r²SCAN run on Sc₃Ru₂Ir (space group P3̄m1) finished: permittivity at 633 nm (ε1) = 4.3, permittivity at 633 nm (ε2) = 12
r²SCAN run on Hf3Ni8Cu (space group R3m) finished: permittivity at 633 nm (ε1) = -9.0, permittivity at 633 nm (ε2) = 25
r²SCAN run on ScTiSi₂ (space group Amm2) finished: permittivity at 633 nm (ε1) = 6.2, permittivity at 633 nm (ε2) = 16
r²SCAN run on Pt8In2Bi (space group P4/mmm) finished: permittivity at 633 nm (ε1) = -12, permittivity at 633 nm (ε2) = 35
r²SCAN run on In₂Ga₃ (space group R3̄m) finished: permittivity at 633 nm (ε1) = -50, permittivity at 633 nm (ε2) = 20
r²SCAN run on MgAu₂Al (space group P4/mmm) finished: permittivity at 633 nm (ε1) = -34, permittivity at 633 nm (ε2) = 22
r²SCAN run on Nb₄InC₂Bi (space group P6̄m2) finished: permittivity at 633 nm (ε1) = -1.0, permittivity at 633 nm (ε2) = 21
r²SCAN run on FeNiPt₂ (space group P4/mmm) finished: permittivity at 633 nm (ε1) = -4.8, permittivity at 633 nm (ε2) = 29
r²SCAN run on MgNi₆Ge₆ (space group P6/mmm) finished: permittivity at 633 nm (ε1) = -0.96, permittivity at 633 nm (ε2) = 21
r²SCAN run on Ti₈C₄N₃ (space group C2/m) finished: permittivity at 633 nm (ε1) = 1.9, permittivity at 633 nm (ε2) = 16
r²SCAN run on Sr₂MgAu₂Zn (space group Ibam) finished: permittivity at 633 nm (ε1) = -6.3, permittivity at 633 nm (ε2) = 13
r²SCAN run on Sc₄Ir₇Ge₆ (space group Im3̄m) finished: permittivity at 633 nm (ε1) = 22, permittivity at 633 nm (ε2) = 16
r²SCAN run on ScMg₂ (space group Cmcm) finished: permittivity at 633 nm (ε1) = -6.6, permittivity at 633 nm (ε2) = 17
r²SCAN run on La₂Pd₃GaSi₄ (space group P4̄m2) finished: permittivity at 633 nm (ε1) = 2.7, permittivity at 633 nm (ε2) = 16
r²SCAN run on LaNiAgGe₂ (space group I4̄m2) finished: permittivity at 633 nm (ε1) = 4.6, permittivity at 633 nm (ε2) = 14
r²SCAN run on TiTaMoGa (space group P4mm) finished: permittivity at 633 nm (ε1) = 11, permittivity at 633 nm (ε2) = 30
r²SCAN run on SrHgSn (space group P63mc) finished: permittivity at 633 nm (ε1) = -3.3, permittivity at 633 nm (ε2) = 43
r²SCAN run on CaPd3 (space group I4/mmm) finished: permittivity at 633 nm (ε1) = 0.49, permittivity at 633 nm (ε2) = 20
r²SCAN run on BaRh5P2 (space group Immm) finished: permittivity at 633 nm (ε1) = -1.3, permittivity at 633 nm (ε2) = 22
r²SCAN run on ScNb3In2C2 (space group P3m1) finished: permittivity at 633 nm (ε1) = 7.5, permittivity at 633 nm (ε2) = 22
r²SCAN run on Sc₄Fe₇Ge₆ (space group Im3̄m) finished: permittivity at 633 nm (ε1) = -0.79, permittivity at 633 nm (ε2) = 19
r²SCAN run on MnCoRuSb (space group F4̄3m) finished: permittivity at 633 nm (ε1) = 15, permittivity at 633 nm (ε2) = 14
r²SCAN run on PtZn₂ (space group Immm) finished: permittivity at 633 nm (ε1) = -9.5, permittivity at 633 nm (ε2) = 9.9
r²SCAN+rVV10 run on Sr2CaInN (space group P4/mmm) finished: permittivity at 633 nm (ε1) = 3.9, permittivity at 633 nm (ε2) = 5.5